First-principles data

* NaGeTaO5 (C2/c): r²SCAN shifted to the HSE06 gap refractive index in the long-wavelength limit 1.87, ion-clamped dielectric constant 3.49, 589 nm refractive index 1.90, long-wavelength Δn 0.091, Δn(589 nm) 0.103, V-number 35
* ScAgRb2I6 (Fm-3m): r²SCAN+rVV10 shifted to the HSE06 gap refractive index in the long-wavelength limit 2.09, ion-clamped dielectric constant 4.35, 589 nm refractive index 2.22, V-number 9.4, optical absorption edge at 1 μm⁻¹ (direct transitions only) 3.18 eV, computed absorption onset energy minus bandgap 0.04 eV